DFT results

NiCoV₂Si₂ (P4̄m2) by MACE-MPA-0 (machine-learned potential) => atomic volume 13.7 Å3/atom
SrSi₄O₉ (C2) by MACE-MPA-0 (machine-learned potential) => atomic volume 11.3 Å3/atom
Hg₄ZnSe₂Te₃ (C2/m) by r²SCAN => atomic volume 25.8 Å3/atom
Ca₄Mg₂As₂BiSb (Cm) by SevenNet-0 (machine-learned potential) => atomic volume 28.7 Å3/atom
InTlTe (C2/m) by PBEsol => atomic volume 31.8 Å3/atom
Pt₃Mo (Pm3̄m), (001) biaxial strain, ε = +1.5% by SevenNet-0 (machine-learned potential) => atomic volume 15.8 Å3/atom
ZnCu₂SiO₄ (C2/m) by r²SCAN => atomic volume 10.4 Å3/atom
Al₄Ni₃Pt (Im3̄m) by HISS => atomic volume 12.4 Å3/atom